First-principles data

| Formula | Space group | System | Theory | Result |
|---|---|---|---|---|
| RbLi2F3 | I4/mmm | (100) surface, 7.7 Å film | WC | surface energy 0.46 J/m2 |
| calcium wolframate | C2/c, no. 15 | vanadium at the W position, 1 in every 4 substituted | r²SCAN | net spin moment of the cell 1 μB; largest spin moment on one atom 0.203 μB |